{"compound": "MgPd3", "space_group": "Cmmm", "system": "-1.2% strain applied along the [001] axis", "method": "DFT-PBE", "average volume per atom [A^3/atom]": 15.6}
{"compound": "InGaAsSb", "space_group": "Pmm2", "method": "DFT-PBEsol", "average volume per atom [A^3/atom]": 28.3}